crystal  space group  theory  colour CIELAB (L*)  colour CIELAB (a*)  colour CIELAB (b*)  colour CIELAB (C*)
Ni2Rh2Zn3  C2/m  r2SCAN  82  0.00  6  6
IrNi2Fe  No. 123  r2SCAN  85  -1  2  2
CaRh4Zn8  I4/mmm  r2SCAN  75  3  5  6
Rh9VTa2  No. 123  r2SCAN  85  0.00  1  1
TiPt5  Cmmm  r2SCAN  85  0.00  1  1
Zn4LaSr3  No. 123  r2SCAN  83  -3  1  3
Pd4Au4In  I4/mmm  r2SCAN  79  2  6  7
Co3FeN4  I-42m  r2SCAN  85  0.00  3  3